Computed values

formula, symmetry, functional, K0 [GPa]
cubic ZnIn₂Se₂S₂, #216, r²SCAN, 70